Simulation summary

At the r2SCAN-D4//ωB97X-D3(BJ) level, the gas-phase ion-pair formation e⁻ + HfH(NMe2)2 → HfH(NMe2)⁻ + NMe2⁺ (rearranged) + e⁻ (remark: not checked against measurements) shows a thermochemical threshold energy at 0 K of 9.76 eV.
At the ωB97M-V//ωB97X-D3(BJ) level, the gas-phase dissociative ionization e⁻ + Si(NH2)(NMe2)2 → Si(NH2)(NMe2) + NMe2⁺ (rearranged) + 2 e⁻ (remark: not checked against measurements) shows a thermochemical threshold energy at 0 K of 7.47 eV.
According to CCSD(T)//ωB97X-D3(BJ), the gas-phase ion-pair formation e⁻ + Si(NEtMe)(OMe)2 → Si(NEtMe)(OMe)⁺ + OCH3⁻ + e⁻ (remark: not checked against measurements) has a thermochemical threshold energy at 0 K of 9.21 eV.
At the ωB97M-V//ωB97X-D3(BJ) level, the gas-phase dissociative electron attachment e⁻ + LaCl2(NHtBu) → LaCl(NHtBu)⁻ (rearranged) + Cl (remark: not checked against measurements) shows a thermochemical threshold energy at 0 K of 4.52 eV.
At the CCSD(T)//ωB97X-D3(BJ) level, the gas-phase ion-pair formation e⁻ + AgCl(PMe3) → Ag(PMe3)⁺ + Cl⁻ + e⁻ (remark: not checked against measurements) shows a thermochemical threshold energy at 0 K of 6.18 eV.
According to PBE0-D3(BJ)//ωB97X-D3(BJ), the gas-phase dissociative ionization e⁻ + YCl3(PMe3) → YCl3 + PMe3⁺ + 2 e⁻ (remark: not checked against measurements) has a thermochemical threshold energy at 0 K of 9.13 eV.
According to ωB97M-V//ωB97X-D3(BJ), the gas-phase dissociative ionization e⁻ + SeMe(NiPr2) → SeMe + NiPr2⁺ (rearranged) + 2 e⁻ (remark: not checked against measurements) has a thermochemical threshold energy at 0 K of 6.53 eV.
At the B2GP-PLYP-D3(BJ)//ωB97X-D3(BJ) level, the gas-phase ion-pair formation e⁻ + NiH(iPr-amd) → Ni(iPr-amd)⁺ + H⁻ + e⁻ (iPr-amd: N,N'-diisopropylacetamidinato) (remark: not checked against measurements) shows a thermochemical threshold energy at 0 K of 7.86 eV.
According to B2GP-PLYP-D3(BJ)//ωB97X-D3(BJ), the gas-phase dissociative electron attachment e⁻ + VEt3(OH) → VEt3⁻ (rearranged) + OH (remark: not checked against measurements) has a thermochemical threshold energy at 0 K of 3.75 eV.
At the ωB97M-V//ωB97X-D3(BJ) level, the gas-phase DI process e⁻ + Cr(C2H4)(CO)4 → 2e⁻ + Cr(C2H4)(CO)3⁺ + CO (remark: not checked against measurements; far from the other functionals; a ground state's spin is unsure) shows a thermochemical threshold energy at 0 K of 7.39 eV.
At the ωB97M-V//ωB97X-D3(BJ) level, the gas-phase ion-pair formation e⁻ + Ti(SiMe3)(OMe)3 → Ti(OMe)3⁺ + SiMe3⁻ + e⁻ (remark: not checked against measurements) shows a thermochemical threshold energy at 0 K of 7.83 eV.
According to B2GP-PLYP-D3(BJ)//ωB97X-D3(BJ), the gas-phase ion-pair formation e⁻ + AsMe2(OSiMe3) → AsMe(OSiMe3)⁺ + CH3⁻ + e⁻ (remark: not checked against measurements) has a thermochemical threshold energy at 0 K of 9.77 eV.